Computed values

A (11-20) slab of CdPb intermetallic (space group P-6m2, #187) (8.5 Å film) was studied in DFT (PBE) (remark: doubtful: it includes the strain energy of another functional's geometry), where its γ_surf equals 0.32 J m-2.
Within DFT (PBE), a (001) slab of palladium nickel germanide (PdNiGe) (space group P4/nmm, #129) (6.2 Å film) is found to have a γ_surf of 1.04 J m-2.
Within EAM (force field), a (111) slab of auricupride (Cu3Au) (6.6 Å film) is found to have a γ_surf of 1.32 J m-2.
Within r2SCAN+SOC, a (11-20) slab of cadmium mercury sulfide (CdHgS2) (space group R3m, #160) (10.5 Å film) (remark: doubtful: it includes the strain energy of another functional's geometry) is found to have a γ_surf of 0.35 J m-2.
Within PET-OMat-S (machine-learned potential), CSi2(110) surface (space group Imma, #74) (5.1 Å film) is found to have a γ_surf of 0.96 J m-2.
The (11-20) surface of Pb2SnSe3 (space group P-3m1) (6.4 Å film) was studied in DFT (r2SCAN), where its γ_surf equals 0.54 J m-2.
hexagonal sodium antimonide(10-10) surface (space group P63/mmc, #194) (9.2 Å film) was studied in DFT (PBEsol), where its γ_surf equals 0.66 J m-2.
Within MACE-MPA-0 (machine-learned potential), the (001) surface of C54 TiGe2 (space group Fddd) (13.2 Å film) is found to have a γ_surf of 1.42 J m-2.
Within PW91, a (010) slab of titanium molybdenum nitride (TiMo3N2) (space group Imm2, #44) (8.4 Å film) (remark: doubtful: it includes the strain energy of another functional's geometry) is found to have a γ_surf of 1.94 J m-2.
Within revPBE, GaAlPSb(11-20) surface (space group R3m, #160) (6.2 Å film) (remark: doubtful: it includes the strain energy of another functional's geometry) is found to have a γ_surf of 0.45 J m-2.
The (100) surface of HfGeO4 (space group Cmmm) (6.6 Å film) was studied in optB88-vdW (remark: doubtful: it includes the strain energy of another functional's geometry), where its γ_surf equals 0.89 J m-2.
The (100) surface of Ta2AsP (space group Imm2) (8.4 Å film) was studied in DFT (r2SCAN) (remark: doubtful: it includes the strain energy of another functional's geometry), where its γ_surf equals 2.57 J m-2.
A (010) slab of Ag2CuSn intermetallic (space group P21/m, #11) (6.9 Å film) was studied in DFT (PBEsol), where its γ_surf equals 0.87 J m-2.
Within DFT (PBEsol), BAlN2(11-20) surface (space group P3m1, #156) (4.3 Å film) is found to have a γ_surf of 1.57 J m-2.
Within MACE-MPA-0 (machine-learned potential), a (001) slab of ruthenium cobalt silicide (RuCoSi2) (space group P21, #4) (4.6 Å film) is found to have a γ_surf of 1.82 J m-2.
The (110) surface of L10 AuCu (space group P4/mmm) (6.1 Å film) was studied in PET-OMAD-S (machine-learned potential), where its γ_surf equals 1.44 J m-2.